DFT results

Task: estimate the r2SCAN meta-GGA result for the (001) surface of HgPb2Br4 (C2/m) (7.2 Å film).
Answer: average nearest-neighbour interatomic distance 3.015 Å, geometric slab thickness excluding atomic radii 5.366 Å and minimum interatomic distance 2.954 Å

Q: What does r2SCAN meta-GGA give for Ti2WNi (Cmmm)?
A: The average nearest-neighbour interatomic distance is 2.664 Å and the mean bond length at the Ni site for 8-fold coordination is 2.658 Å.

Q: What does r2SCAN meta-GGA give for the (110) face of CsCl-type RhZn (film thickness 18.9 Å)?
A: The average nearest-neighbour interatomic distance is 2.572 Å, the geometric slab thickness excluding atomic radii is 17.00 Å and the minimum interatomic distance is 2.538 Å.

Task: estimate the r2SCAN meta-GGA result for the (100) face of intermetallic Zr$_{2}$ZnIn (I4/mmm, No. 139) (film thickness 6.5 Å).
Answer: average nearest-neighbour interatomic distance 2.983 Å, geometric slab thickness excluding atomic radii 4.738 Å and minimum interatomic distance 2.956 Å

Q: What does r2SCAN meta-GGA give for the (101) face of scandium bismuth oxide (Sc$_{2}$BiO$_{2}$) (I4/mmm, No. 139) (film thickness 3.5 Å)?
A: The average nearest-neighbour interatomic distance is 2.187 Å, the geometric slab thickness excluding atomic radii is 1.975 Å and the minimum interatomic distance is 1.971 Å.

Q: What does HSE06 hybrid DFT give for the (0001) face of NiGeO$_{3}$ (R$\bar{3}$, No. 148) (film thickness 9.1 Å)?
A: The average nearest-neighbour interatomic distance is 1.883 Å, the geometric slab thickness excluding atomic radii is 7.672 Å and the minimum interatomic distance is 1.847 Å.

Q: What does DFT (PBEsol) give for the (11$\bar{2}$0) face of intermetallic PdNiCu$_{2}$ (R$\bar{3}$m, No. 166) (film thickness 3.9 Å)?
A: The average nearest-neighbour interatomic distance is 2.422 Å, the geometric slab thickness excluding atomic radii is 2.725 Å and the minimum interatomic distance is 2.205 Å.

Task: estimate the r2SCAN meta-GGA result for the (11-20) surface of MgScS2 (R-3m) (7.2 Å film).
Answer: average nearest-neighbour interatomic distance 2.495 Å, geometric slab thickness excluding atomic radii 5.613 Å and minimum interatomic distance 2.460 Å

Q: What does DFT (PBEsol) give for the (010) surface of TbTaO4 (C2/c) (10.9 Å film)?
A: The average nearest-neighbour interatomic distance is 1.935 Å, the geometric slab thickness excluding atomic radii is 10.15 Å and the minimum interatomic distance is 1.841 Å.

Task: estimate the DFT (PBEsol) result for the (11-20) surface of MgIn6Sn2 (P-3m1) (10.3 Å film).
Answer: average nearest-neighbour interatomic distance 3.134 Å, geometric slab thickness excluding atomic radii 7.859 Å and minimum interatomic distance 3.047 Å

Q: What does DFT (PBEsol) give for a (100) slab of intermetallic ScHf$_{2}$Zn$_{9}$ (≈8-Å-thick layer with the outermost Zn substituted by Hg, indices in the ordered crystal's lattice basis)?
A: The average nearest-neighbour interatomic distance is 2.604 Å, the thickness excluding van der Waals radii is 7.953 Å and the d$_{NN}$ between a substituted site and the rest of the film is 2.499 Å.

Q: What does r2SCAN meta-GGA give for the (010) face of iridium silicide (Ir$_{2}$Si) (Pnma, No. 62) (film thickness 6.0 Å)?
A: The average nearest-neighbour interatomic distance is 2.413 Å, the geometric slab thickness excluding atomic radii is 4.042 Å and the minimum interatomic distance is 2.374 Å.